First-principles data

Sr4SnSiO8 (F222) by mBEEF -> energy of mixing from Sr2SiO4 and Sr2SnO4 in the Fddd structure 23.41 meV/atom